We ran PET-MAD-S 1.6 (machine-learned potential) on TaNb3As4P4 (P1) and found that its shear modulus (Hill average) is 78.53 GPa, its Young's modulus (Hill average) is 194.4 GPa, its highest zone-centre vibration of the computed cell is 339.3 cm⁻¹, its energy of mixing from NbAsP and TaAsP in the C2/m structure is 0.487 meV/atom, its Poisson's ratio (Hill average) is 0.238 and its longitudinal speed of sound in a polycrystal is 5.668 km/s.
We ran PET-OMAD-S+D3(BJ) (machine-learned potential) on In4NPAs2 (I-4, no. 82) and found that its shear modulus (Hill average) is 31.26 GPa, its Young's modulus (Hill average) is 82.27 GPa, its elastic constant C11 is 102.8 GPa, its elastic constant C12 is 60.49 GPa, its elastic constant C13 is 61.60 GPa and its elastic constant C33 is 98.28 GPa.
We ran DFT-PBEsol on Cd4ZnSe2Te3 (R3m, no. 160) and found that its shear modulus (Hill average) is 14.91 GPa, its Young's modulus (Hill average) is 40.32 GPa, its elastic constant C11 is 66.57 GPa, its elastic constant C12 is 34.40 GPa, its elastic constant C13 is 32.14 GPa and its elastic constant C33 is 78.37 GPa.
We ran MACE-MPA-0 (machine-learned potential) on SrCaMn4P4 (Cmmm, no. 65) (remark: doubtful: it relaxed to a cell whose proportions differ from the given one's by over 8%) and found that its shear modulus (Hill average) is 41.62 GPa, its Young's modulus (Hill average) is 106.8 GPa, its highest zone-centre vibration of the computed cell is 350.1 cm⁻¹, its energy of mixing from CaMn2P2 and SrMn2P2 in the I4/mmm structure is 21.22 meV/atom, its Poisson's ratio (Hill average) is 0.282 and its longitudinal speed of sound in a polycrystal is 5.383 km/s.
We ran MACE-MPA-0 (machine-learned potential) on TaRuPtCu (Pmmm) and found that its shear modulus (Hill average) is 100.2 GPa, its Young's modulus (Hill average) is 266.8 GPa, its Poisson's ratio (Hill average) is 0.332, its longitudinal speed of sound in a polycrystal is 5.072 km/s, its transverse speed of sound in a polycrystal is 2.545 km/s and its elastic Debye temperature is 348.4 K.
We ran PET-OMat-S (machine-learned potential) on Nb4WCN4 (P-6m2, no. 187) and found that its shear modulus (Hill average) is 188.3 GPa, its Young's modulus (Hill average) is 469.7 GPa, its elastic constant C11 is 549.9 GPa, its elastic constant C12 is 178.2 GPa, its elastic constant C13 is 163.4 GPa and its elastic constant C33 is 688.0 GPa.
When Pb3Sn3S2Se4 (P-3m1, no. 164) is calculated with SG4, the shear modulus (Hill average) is 31.13 GPa, the Young's modulus (Hill average) is 79.13 GPa, the elastic constant C11 is 97.54 GPa, the elastic constant C12 is 29.02 GPa, the elastic constant C13 is 46.15 GPa and the elastic constant C33 is 81.06 GPa.
We ran N12 on NaYRuH6 (F-43m, no. 216) and found that its shear modulus (Hill average) is 48.05 GPa, its Young's modulus (Hill average) is 117.5 GPa, its elastic constant C11 is 134.3 GPa, its elastic constant C12 is 38.81 GPa and its elastic constant C44 is 48.24 GPa.